PBEsol predicts that ordered Cs0.4Na0.2Li0.4Br (P1) has a distance from Cs to its farthest first-shell neighbor of 3.703 angstrom.